We ran Boltzmann equation in r²SCAN+rVV10 on Zn$_{4}$BiSb$_{7}$ (P2$_{1}$) (temperature: 300) and found that its mean κ$_{lat}$ at T = 300 K obtained by solving the phonon Boltzmann equation with r2SCAN force constants is 4.87 W/mK, its minimum principal component of κ$_{ph}$(300 K) from the BTE at the r²SCAN level is 4.08 W/mK, its r2SCAN Boltzmann-transport lattice thermal conductivity anisotropy (highest/lowest direction) at 300 K is 1.31, its mean relative phonon linewidth at 300 K (BTE, r2SCAN) is 1.03 % and its Wigner coherence term as a fraction of the total lattice thermal conductivity at 300 K (r2SCAN, Boltzmann transport) is 1.37 %.
When the (11-20) surface of Sn3GeO4 (R3) is calculated with r²SCAN+rVV10, the surface energy γ is 0.67 J m-2.
We ran DFT (r2SCAN) on Cu$_{14}$GaGe (Amm2) and found that its twice the first moment of the Eliashberg function α²F(ω) in r2SCAN is 80 meV² and its r2SCAN logarithmically averaged phonon energy ħω_log is 14.3 meV.
We ran Meep, on r²SCAN on niobium(III) oxide (C2/c) and found that its image contrast of the mask's dense lines is 99.9 % and its mask-induced best-focus difference between two pitches is 15.7 nm.
When Rb$_{3}$CuO$_{3}$ (P2$_{1}$/c) is calculated with r²SCAN+U, the net magnetic moment μ is 0.00 Bohr magnetons per atom.
When Na$_{2}$N (Imm2) is calculated with rev-vdW-DF2, the formation enthalpy is -0.03 eV/atom.
We ran DFT-PBEsol on Ni3PdZn4 (I4/mmm) and found that its square-wire resistivity ρ (w = 8 nm, T = 300 K) is 10.7 μΩ cm.
When Ca$_{3}$Al$_{2}$Cr$_{3}$O$_{12}$ (Ia-3d) is calculated with r²SCANh, the theoretical E$_{g}$^dir is 1.98 eV, the crystal density is 3.88 g cm⁻³ and the ΔE vs. competing phases is 53 meV/atom.
When BePtO$_{3}$(11-23) surface (R-3c) is calculated with DFT (r2SCAN), the E$_{vac}$ − E$_{F}$ is 6.48 eV.
We ran DFT (r2SCAN) on lutetium phosphate (P6$_{2}$22) and found that its high-frequency dielectric constant ε$_{∞}$ is 2.81, its lowest optical phonon frequency ω$_{opt}$(Γ) is 41 cm^-1 and its highest zone-centre vibrational frequency including the LO shift is 1185 cm^-1.
We ran r²SCAN+rVV10 on cadmium polonide (F-43m) and found that its crystal density is 7.08 g cm⁻³, its ΔE vs. competing phases is -179 meV/atom and its cohesive energy (E$_{coh}$) is 2.19 eV/atom. When CdPo (F-43m) is measured, the density is 7.2 g/cm³ (sphalerite).
When Pb$_{3}$Ta$_{4}$O$_{13}$ (R3m) is calculated with DFT (r2SCAN), the V/N is 14.8 Å³/atom.
We ran r²SCAN+DMFT at 600 K with a fixed double counting on Fe$_{3}$Te (P4/nmm) (double counting: fixed, bands: r2scan, kelvin: 600) and found that its relative change in ρ at one-tenth of the assumed scattering rate is 2 %, its DMFT power factor in the paramagnetic state at 600 K is 0.1 μW/(cm K²) and its paramagnetic DMFT electronic thermal conductivity at 600 K is 6.9 W/mK.
We ran r²SCAN+rVV10 on RbLi₂I₃ (Pmn2₁, no. 31) and found that its formation enthalpy is -1.44 eV/atom.
When ZnAl2C2 (I-42d) is calculated with DFT (r2SCAN), the net magnetic moment μ is 0.00 Bohr magnetons per atom.
We ran r²SCAN+U on CuCo$_{2}$AuO$_{4}$ (P-6m2) and found that its net magnetic moment μ is 0.00 Bohr magnetons per atom.
When KNa2PO4 (Pna21) is calculated with DFT (r2SCAN) (remark: without LO-TO splitting), the highest phonon wavenumber at q = 0 (without LO–TO splitting) is 1092 cm^-1.
We ran rev-vdW-DF2 on InC3Br (R-3m) and found that its net magnetic moment μ is 0.00 Bohr magnetons per atom.
We ran DFT (r2SCAN) on Lu$_{2}$UO$_{6}$ (C2/c) and found that its crystal density is 10.32 g cm⁻³, its ΔE vs. competing phases is 31 meV/atom and its cohesive energy (E$_{coh}$) is 7.13 eV/atom.
We ran DFT (r2SCAN) on VCrB$_{2}$ (Amm2) and found that its V/N is 8.6 Å³/atom.
We ran DFT (r2SCAN) on SrMg$_{2}$Ag$_{4}$ (I4/mmm) and found that its net magnetic moment μ is 0.00 Bohr magnetons per atom.
When Sc7Ni2Ga (Pmmn) is calculated with DFT (r2SCAN), the crystal density is 4.18 g cm⁻³, the ΔE vs. competing phases is 12 meV/atom, the cohesive energy (E$_{coh}$) is 4.41 eV/atom and the density of states at the Fermi level is 0.73 per eV per atom.
When ordered ScSe$_{0.5}$S$_{0.5}$ (R-3m) (spin-orbit: if heavy) is calculated with DFT (r2SCAN), the r2SCAN electron-phonon resistivity at 300 K in the lowest-resistivity direction, including any SOC correction is 36.92 μΩ cm, the resistivity anisotropy ρ$_{max}$/ρ$_{min}$ (r2SCAN, with any spin-orbit correction) is 2.61, the phonon-limited resistivity at 77 K from the Ziman formula (r2SCAN, including any spin-orbit correction) is 7.13 μΩ cm, the phonon-limited TCR at 300 K (r2SCAN, including any SOC correction) is 0.364 % per K, the Drude momentum relaxation time of electrons at 300 K in r2SCAN, with any spin-orbit coupling correction included is 7.1 fs and the r²SCAN intraband plasma frequency with spin-orbit coupling correction, if any is 3.85 eV.
When Hg$_{3}$Te$_{2}$I$_{2}$ (C2) is calculated with r²SCAN+rVV10, the net magnetic moment μ is 0.00 Bohr magnetons per atom.